SevenNet-0 (machine-learned potential) predicts that MgAlLuO4 (space group I4mm) (remark: without LO-TO splitting) has a highest zone-center phonon of 895 cm-1.